DFT results

compound, symmetry, theory, result
ScZrInAl, #99, r2SCAN, "electrons per atom (filled shells, Sc 3d) 1.9; band centre from the Fermi level (filled shells, Sc 3d) -1.42 eV; electrons per atom (filled shells, Zr 4d) 3.1; band centre from the Fermi level (filled shells, Zr 4d) -1.66 eV; electrons per atom (filled shells, In 5s) 1.1; band centre from the Fermi level (filled shells, In 5s) -6.04 eV"
TlCoS4, #2, r²SCAN+rVV10, "electrons per atom (filled shells, Tl 6s) 1.8; band centre from the valence band top (filled shells, Tl 6s) -4.93 eV; electrons per atom (filled shells, Tl 6p) 1.1; electrons per atom (filled shells, Co 3d) 7.7; band centre from the valence band top (filled shells, Co 3d) -1.92 eV; electrons per atom (filled shells, S 3p) 4.3"